| Crystal | Symmetry | Case | Functional | Remark | Result |
|---|---|---|---|---|---|
| cubic AgInCr4Se8 | F-43m | neutral Ag-on-Se antisite defect (next to 3 Cr and 1 In), supercell size: 28 atoms, reference: pure elements | LDA | doubtful: it includes the strain energy of another functional's geometry | defect formation energy 2.50 eV |
| tetragonal MnCr2O4 (manganese(II) chromite) | I41md | neutral Mn-on-Cr antisite defect, calculated in a cell of 28 atoms | LDA | - | net μ_spin per cell 1 μ_B; largest local spin magnetic moment μ_spin 4.246 μ_B |